r2SCAN run on MgZnS2 [R3m] (remark: without LO-TO splitting) finished: ω_max(Γ) = 395 1/cm
r2SCAN+D3(BJ) run on C6Cl4O2 [P21/c] (remark: doubtful) finished: electron effective mass m* = 3.74 m₀
HSE06 run on cubic UTi₂ [Fd3̄m] finished: calculated VBM–CBM gap = 0.0 eV
rev-vdW-DF2 run on trigonal NbW₂S₂Se₄ [P3m1] finished: formation energy = -0.8 eV per atom
QSGW run on tetragonal K₂NaGeOF₅ [I4mm], (110) in-plane biaxial strain of +2.25% finished: calculated minimum direct band gap = 8.614 eV
PBEsol run on TiGeO4 [Cm] (remark: doubtful) finished: hole conductivity effective mass (directional harmonic mean) = 4.719 m₀
PET-MAD-S 1.6 (machine-learned potential) run on monoclinic Ti₂CuAl [P2₁/m], [100] axis strained uniaxially by -2.4% finished: volume = 15 Å³ per atom
PBEsol run on filled skutterudite CaOs4Sb12 [Im-3] (remark: doubtful: the average over energy may be far from the value at the Fermi level itself, and can even change the other way) finished: electronic density of states near the Fermi level (within about 0.4 eV) = 0.690 states/eV per atom
LDA run on tetragonal Pb₄MnSe₄Te [I4̄] (remark: doubtful: the gap is so narrow that the bands may be crossed or inverted) finished: calculated VBM–CBM gap = 0.1 eV
r2SCAN run on rhombohedral SbCr₂AlO₆ [R3] finished: electron effective mass m* = 1.68 m₀
HISS run on monoclinic Ba₂MnP₂O₈ [C2/m], biaxially strained by +1.6% in the (001) plane, cell otherwise fixed (remark: doubtful) finished: hole conductivity effective mass (directional harmonic mean) = 1.730 m₀
r2SCAN run on monoclinic MgSnZn₂O₄ [P2/m] (remark: doubtful) finished: hole conductivity effective mass (directional harmonic mean) = 0.947 m₀